According to DFT-r2SCAN, Cd₅MgSSe₅ [R3, no. 146] has an electron band mass of 0.13 m0.
At the vdW-DF3-opt2 level, ordered MgS₀.₅Te₀.₅ [P3m1, no. 156] (-3% uniaxial strain along [0001]) shows a volume of 27.5 Å³/atom.